At the r2SCAN ΔSCF level, an O atom (neighbours Zn at 1.84 Å (which has 3 O), Zn at 1.85 Å (4 O), Zn at 1.96 Å (4 O)) in a-InGaZnO<sub>4</sub> (low density, 4.75 g/cc) (pristine structure from quench run 6) (remark: not checked against measurements; a learned potential made the glass) shows an O 1s BE shift vs. mean O BE of the defect-free film of -0.30 eV.